Simulation summary

## MgO, Rh incorporated on the Mg sublattice, charge 0, spin 1/2, about D4h symmetry, nucleus: Mg with 6 O at 1.98 to 2.12 Å, 4.26 Å from the atom with the most spin, mean of 2 alike
r²SCAN on HSE06 geometries results
quadrupole coupling eQVzz/h of ²⁵Mg: -6.86 MHz
net spin on the atom (in its Voronoi cell): 0.008 electrons

## α-Al2O3, pair made of C incorporated on the O sublattice and a vacant O site, net magnetization 0 μB (q = 0), 1 μB (q = -1)
DFT (r2SCAN) results
remark: a lower electronic state was found; such values missed their lab check
emission width at 0 K (electron capture at charge 0): 0.71 eV
emission width at 0 K (hole capture at charge -1): 0.66 eV

## a free-standing (101) film of 8 cation layers cut from polar orthorhombic (Pca21) Hf0.5Zr0.5O2, polar axis c, Hf and Zr in alternate planes, at -1.5% biaxial strain, with 1 × (OH⁻ added on the positive face and H⁺ added on the negative face) per 36 Å² cell
r²SCAN on r²SCAN+rVV10 geometries results
remark: not checked against measurements; the bare film is only metastable
energy change from the bare film (per pair of charges put on the faces, taking up H2O, negative if favorable): -3.541 eV

## a Si dangling bond (backed by two Si and one O) with Sb in place of the Si near the interface of Al2O3 on Si(001), 0.6 Å into the Si from interface 2, the lower (001) face of Si against Al2O3
DFT (r2SCAN) results
remark: one site in one model; one charge is only metastable; the same calculation in HSE06 missed its lab check
transition level above valence band of Si (0/-1): -0.06 eV
transition level above valence band of Si (-1/-2): 0.83 eV

## Ta replacing Al at the Σ11(113)[1-10] symmetric tilt GB of L1_2-Al3Sc, solute coverage of one atom per 1.11 nm²
DFT (PBEsol) results
remark: not checked against measurements
segregation energy from a substitutional site in bulk Al3Sc (negative if bound) (most stable site): -0.30 eV

## HfO2 (space group Pca21), N on O's site next to Sc on Hf's site, in its lowest form at each charge
DD-r²SCAN results
remark: not checked against measurements
relaxation volume (charge +2, Fermi level at the valence band top): 3.4 Å³
relaxation volume (charge +2, Fermi level at the conduction band bottom): 7.1 Å³
slope of the formation energy with tensile biaxial strain in the (001) plane (charge +2, Fermi level at the valence band top): -72 meV/%
slope of the formation energy with tensile strain under uniaxial stress along [100] (charge +2, Fermi level at the valence band top): 1 meV/%

## bare Co(0001) surface, ordered monolayer of the thiol C12H26S (R-SH → RS* + ½ H2, R = dodecyl)
rev-vdW-DF2 results
remark: not checked against measurements; a small difference, which magnifies errors
reaction energy per added molecule (on going from 3.81 to 4.76 per nm², negative if favourable): -2.6 eV
reaction energy per added molecule (on going from 4.76 to 5.44 per nm², negative if favourable): -2.8 eV

## amorphous Ga-Zn oxide (Ga:Zn = 2:1), Ga atom (bonded to 4 O at 1.81 to 1.85 Å), defect-free, quenched sample 3
LAK on r²SCAN geometries results
remark: such values missed their lab check; a learned potential made the glass; the sign means little, as η is near 1
quadrupole coupling C_Q of ⁷¹Ga: 5.7 MHz

## beta-Si3N4, pair made of B incorporated on the Si sublattice and Mg incorporated on the Si sublattice, charge -2, spin 1/2, about Cs symmetry, nucleus: Si with 4 N at 1.73 to 1.77 Å, 3.19 Å from the atom with the most spin, mean of 2 alike
DD-PBE0 on HSE06 geometries results
net spin on the atom (in its Voronoi cell): 0.000 electrons

## GaN, pair made of Li incorporated on the Ga sublattice and Mn incorporated on the Ga sublattice, charge 0, Cs symmetry, local vibrational mode: the 2nd highest of 7, mostly of atoms other than the defect's Li
PBEsol at r²SCAN's lattice results
remark: may lie within the host's longitudinal optical band
harmonic wavenumber: 729 cm-1

## Ni2Si (space group Pnma), Ir migration by the vacancy mechanism, on Ni's site, paired with a vacancy of Ni, axes b < a < c, rich limits set by the pure elements or spontaneous vacancies, ignoring other compounds
DFT (r2SCAN) results
remark: this method missed its lab check; diffusion in real samples may be far faster
activation energy of diffusion with equilibrium vacancies (Ni-rich): 2.42 eV
activation energy of diffusion with equilibrium vacancies (Si-rich): 1.63 eV

## ZrSi2 (space group No. 63), free-standing (110) nanofilm (thickness 0.84 nm), 14-layer slab, Si-terminated on both sides, outermost Si–Si interlayer spacing 0.37 Å before relaxation, transport along [1-10] at 300 K
DFT (r2SCAN) results
remark: not checked against measurements
ballistic conductance per width: 2.64 G₀/nm
ballistic conductance per cross-sectional area: 0.245 ×10¹⁵ S/m²
ratio to the bulk's ballistic conductance per area: 1.09
ratio to the bulk's conductivity (at the same constant relaxation time): 0.592

## diamond(001)-2×1, otherwise covered with H, reaction NH2* → NH2(g) (desorption of a radical) at a surface C atom, H adsorbed on a neighbouring C atom, 1.01 nm² slab cell
HSE06-D3(BJ)//r²SCAN+rVV10 results
remark: not checked against measurements
desorption energy: 4.08 eV

## amorphous multicomponent oxide with In, Ga and Zn cations in a mole ratio of 3:1:2, In atom (neighbours O at 2.08, 2.17, 2.18, 2.24 and 2.26 Å; H at 1.96 Å; nearest metal In at 3.16 Å; 1.96 Å from the defect) at an O vacancy holding two H (charge +2; as one H on metal and a hydroxyl; the missing O was bonded to 4 In; nearest metals In at 2.1 Å, In at 2.3 Å, In at 2.3 Å, In at 2.6 Å and Ga at 3.5 Å)
r²SCAN ΔSCF results
remark: not checked against measurements; a learned potential made the glass; without the cell's charged background, about 0.2 eV higher per unit of positive charge
core-level In 3d binding-energy shift (relative to its element's mean in the defect-free film): -0.09 eV

## pristine (010) facet of Pnma NiSi (smallest lattice constant b), Sn atom (in C6H18N3Sn; bonded to 3 N, and to Ni of the surface) of reacted Sn(NMe2)4 (split into C6H18N3Sn (on Ni and Si) and C2H6N (on Si)), θ = 0.44 nm⁻²
r²SCAN on r²SCAN+rVV10 geometries results
remark: the thin slab distorts; the surface is metastable, as it has a lower form; other products may be lower
Bader charge of Sn (ground state): 1.33 e
Bader charge of Sn (with the core hole, counting its charge): 1.43 e
adsorbate's gain of Bader electrons with the core hole (which overstates the charge transfer): 0.73

## rutile (TiO2), Cu incorporated on the Ti sublattice, net magnetization 1 μB (q = -2), 0 μB (q = -3)
hybrid DFT (HSE06) results
remark: depends on the cell's size; the host also self-traps holes; such energies were too low in their lab check
vertical emission energy if radiative (hole capture at charge -3): 2.13 eV